1. clean Si(001)-2×1, with its top two layers of Ge, neutral Al atom on Si's site, 2.36 nm² cell: r2SCAN+rVV10 (remark: this method missed its lab check) E_seg, 9th → 3rd layer, between dimer rows (negative if favorable) -0.61 eV, E_seg, 9th → 4th layer, between dimer rows (negative if favorable) -0.33 eV, ΔE(9→4) under a dimer row, negative when favorable -0.16 eV, E(layer 6) − E(layer 9) -0.09 eV
2. clean Si(001)-2×1 with its top two layers of Ge, neutral Ge atom on Si's site, 2.36 nm² supercell: rev-vdW-DF2//r2SCAN+rVV10 (remark: r2SCAN+rVV10 missed its lab check) E_seg, 9th → 3rd layer, between dimer rows (negative if favorable) -0.06 eV, segregation energy to the 3rd atomic layer from the 9th, under a dimer row (negative = energetically favored) -0.05 eV, E_seg, 9th → 4th layer, between dimer rows (negative if favorable) -0.03 eV, ΔE(9→4) under a dimer row, negative when favorable 0.02 eV, E(layer 6) − E(layer 9) 0.00 eV
3. clean Si(001)-2×1 terminated by a monolayer of Ge, neutral In atom on Si's site, 2.36 nm² supercell: HSE06-D3(BJ)//r2SCAN+rVV10 (remark: r2SCAN+rVV10 missed its lab check; its electronic state is in doubt; may include the trapping of the dopant's carrier) E_seg, 9th → 3rd layer, between dimer rows (negative if favorable) -0.43 eV, E_seg, 9th → 4th layer, between dimer rows (negative if favorable) -0.34 eV, E(layer 6) − E(layer 9) -0.07 eV